HISS gives an N vacancy with added H near the interface of Al2O3 on GaN(0001) (1.5 Å into the GaN from interface 1, the Ga face, (0001), of GaN against Al2O3) (remark: one site in one model; a metastable level in HSE06; the passivant doesn't stay bonded at the defect; includes a wider rearrangement of the stack; its depth differs with its charge; the same calculation in HSE06 missed its lab check) a Fermi level position above the GaN VBM where the stable charge state changes between +4 and +3 of 3.20 eV, a Fermi level position above the GaN VBM where the stable charge state changes between +3 and +2 of 0.79 eV and a Fermi level position above the GaN VBM where the stable charge state changes between +2 and +1 of 3.99 eV.